Q: What does r²SCAN with HSE06's shift give for Ge30Te36Se34 glass (remark: a learned potential made the glass; this method failed a lab check: Tauc gap, between like materials)?
A: The computed Tauc bandgap Eg is 0.834 eV.

Task: estimate the r²SCAN+rVV10 result for 47.7SiO2·36MgO·16.3Al2O3 glass (remark: a learned potential made the glass; this method failed its lab check; its conductivities tend to be low).
Answer: AF thermal conductivity at 600 K 1.34 W/(m K)

Task: estimate the r²SCAN+rVV10 result for Ge9As31Te60 glass (remark: a learned potential made the glass).
Answer: mass density (ρ) 5.394 g/cm3, modulus of elasticity 21.012 GPa, ⟨CN⟩ 2.543, average bond length 2.650 Å and energy of formation from the elements 0.099 eV atom⁻¹

Task: estimate the r²SCAN+rVV10 result for amorphous As15Ge12Se63Te10 (remark: a learned potential made the glass).
Answer: harmonic cV at 100 K 0.213 J g⁻¹ K⁻¹, harmonic cV at 150 K 0.252 J g⁻¹ K⁻¹, harmonic cV at 200 K 0.271 J g⁻¹ K⁻¹, harmonic cV at 250 K 0.281 J g⁻¹ K⁻¹, harmonic cV at 300 K 0.287 J g⁻¹ K⁻¹ and harmonic cV at 400 K 0.294 J g⁻¹ K⁻¹